Simulation summary

r2SCAN+D4 gives Zr2CI2 (space group R-3m, No. 166) a shear modulus of 25 GPa and a Young's modulus of 62 GPa.